Simulation summary

hcp Dy(10-11) slab, terminated by Dy over Dy; DFT (r2SCAN) (remark: 4f moments left out); moment within spheres of topmost atoms (Dy) 0.29 μB
MnGeB2O6(01-12) slab (R-3, No. 148), terminated by B over O, from the bulk band edges; r²SCAN+U; ionization potential 7.13 eV
GaInS3 (Cmc21, No. 36), V_Ga, growth conditions giving the lowest defect formation energy; r²SCAN+rVV10 with HSE06 band edges (remark: further charges may be stable); formation energy with Fermi level at valence band top (charge -3) 7.53 eV
β-Lu2Si2O7, Cl_O, 8j site at (0.24, 0.15, 0.22); hybrid DFT (HSE06); transition level above valence band (+1/-1) 5.00 eV; transition level below conduction band (+1/-1) 1.54 eV
Si1.875Fe1.125N4 (P63/m, No. 176), random alloy; DFT (r2SCAN); energy of formation -0.59 eV per atom
FeCuS2(1 0 1) slab (I-42d, No. 122), terminated by S over Fe, S and Fe, from the bulk band edges; DFT (r2SCAN); ionization potential 6.17 eV
Ba3Si4 (P42/mnm), (001) surface, ending in half a plane of Ba over Ba, from the bulk band edges; DFT (r2SCAN); electron affinity 2.41 eV
BeGeN2 (Pna21), (010) surface, ending in BeGeN2 over BeGeN2, from the bulk band edges; hybrid DFT (HSE06); ionization potential 6.88 eV